compound & symmetry & case & method & theoretical direct band gap [eV] & strain energy Es [meV/atom] & shear stress [GPa] \\
\hline
rhombohedral Al4C3 & R-3m & +5.4% shear strain between [0001] and [11-20] & PBEsol0 & 3.526 & 12.02 & 6.302 \\